Calculated properties

Calculations on a Ga atom (bonded to 4 O at 1.84 to 1.92 Å) in amorphous InGaZnO4 (cooled at 270 K/ps) (defect-free, quenched sample 8) with r2SCAN meta-GGA (remark: such values missed their lab check; a learned potential made the glass; the sign means little, as η is near 1) yield a quadrupole interaction constant C_Q of the ⁷¹Ga nucleus of -10.5 MHz and an EFG asymmetry parameter η of 0.94.